crystal  case  theory  remark  result
(0001)-oriented beta-Si3N4 with surface concentrations of 6.0 NH2/nm2 and 6.0 NH/nm2  reaction N-H* + N-ZnEt* → (N)2Zn* + C2H6 (later ligand exchange; following N-H* + ZnEt2 → N-ZnEt* + C2H6; the grafted Zn is bonded to one N and one NH2 of the surface), 1.50 nm² supercell  HSE06-D3(BJ)//r²SCAN+rVV10  may be largely strain  calculated thin-slab band gap including surface states after the reaction and removal of any gaseous product 3.70 eV; E_HOMO − E_vac of the slab after the reaction step with any gaseous product removed -4.72 eV; slab LUMO energy relative to vacuum after the reaction step (any gaseous product removed) -1.02 eV
a-InGaZnO4 at a surface coverage of 6.9 OH/nm²  reaction O-H* + GaMe3 → O-GaMe2* + CH4 (first ligand exchange), 1.16 nm² supercell  r²SCAN+rVV10  one patch of a glass that a learned potential made  calculated thin-slab band gap including surface states before the reaction 1.87 eV; calculated band gap Eg of the thin slab with surface states at the transition-state geometry 1.84 eV; calculated thin-slab band gap including surface states after the reaction and removal of any gaseous product 1.83 eV
α-cristobalite SiO2(101) slab with 4.9 single Si–OH groups per square nanometer of surface  reaction O-H* + SiCl4 + NH3 → O-SiCl3* + NH3·HCl (first ligand exchange), 1.63 nm² supercell  HSE06-D3(BJ)//r²SCAN+rVV10  -  calculated thin-slab band gap including surface states before the reaction 7.75 eV; slab HOMO energy vs. vacuum before reaction -9.19 eV; position of the initial slab's lowest empty electronic state relative to E_vac -1.44 eV
hydroxylated α-Al2O3(0001), with 5.1 terminal OH and 5.1 bridging OH per nm²  etch step *Al + *OH + HCl(g) → *Al-Cl + H2O(g) (HCl turning OH into H2O), 1.37 nm² cell  HSE06-D3(BJ)//r²SCAN+rVV10  the saddle covers only a later part of the step  calculated energy gap Eg of the thin slab with its surface states at the transition state 6.29 eV
Ge(100)-(2×1), with one H on each dimer atom  etch step (*Ge)2GeI2 → the surface without it + GeI2(g) (GeI2 leaving; once the site has reacted with 1 HI), 1.28 nm² cell  HSE06-D3(BJ)//r²SCAN+rVV10  its k-points omit Γ, so the gap may be too wide  calculated band gap of the thin slab before the reaction step, including surface states 1.85 eV; slab HOMO energy vs. vacuum before the reaction step -5.37 eV; lowest unoccupied orbital energy of the initial slab on the absolute vacuum scale -3.52 eV; calculated thin-slab band gap including surface states after the reaction step and removal of any gaseous product 0.73 eV; vacuum-referenced energy of the slab's highest occupied state after reaction and desorption of any volatile product -5.23 eV; lowest unoccupied energy level of the slab relative to vacuum after the reaction step and removal of any gaseous product -4.50 eV
Ge/Si(001)-2×1 with its top layer made of Ge and nothing else adsorbed  reaction CH2* → CH* + H* (decomposition of an adsorbed fragment; the group's H moves to a surface Ge atom that is two bonds from its site) bridging the two atoms of one dimer (Ge and Ge), 2.36 nm² supercell  HSE06-D3(BJ)//r²SCAN+rVV10  its k-points omit Γ, so the gap may be too wide  calculated thin-slab band gap including surface states before the reaction 1.03 eV; slab HOMO energy vs. vacuum before reaction -5.13 eV; position of the initial slab's lowest empty electronic state relative to E_vac -4.10 eV; calculated band gap Eg of the thin slab with surface states at the transition-state geometry 0.89 eV; calculated E_LUMO − E_HOMO of the thin slab with the products on the surface (surface states counted) 1.07 eV
monoclinic HfO2(-111) hydroxylated to 2.3 terminal OH/nm² and 2.3 bridging OH/nm²  reaction O-SiH3* + H2O → O-SiH2(OH)* + H2 (co-reactant's ligand exchange; following O-H* + SiH3(NiPr2) → O-SiH3* + HNiPr2; the grafted Si is bonded to two O of the surface), 1.31 nm² supercell  HSE06-D3(BJ)//r²SCAN+rVV10  -  calculated thin-slab band gap including surface states before the reaction 5.31 eV; slab HOMO energy vs. vacuum before reaction -7.33 eV; position of the initial slab's lowest empty electronic state relative to E_vac -2.02 eV; calculated thin-slab band gap including surface states after the reaction and removal of any gaseous product 5.50 eV; E_HOMO − E_vac of the slab after the reaction step with any gaseous product removed -7.29 eV; slab LUMO energy relative to vacuum after the reaction step (any gaseous product removed) -1.79 eV
bare GaN(10-10)  etch step CF3I(g) → CF3 (on 1 Ga) + I (on 1 Ga), where the CF3 is held only through its F, with no bond from its C to the surface (CF3I breaking its C-I bond), 0.99 nm² cell  HSE06-D3(BJ)//r²SCAN+rVV10  -  calculated band gap of the thin slab before the reaction step, including surface states 2.82 eV; slab HOMO energy vs. vacuum before the reaction step -6.30 eV; lowest unoccupied orbital energy of the initial slab on the absolute vacuum scale -3.49 eV; calculated energy gap Eg of the thin slab with its surface states at the transition state 1.58 eV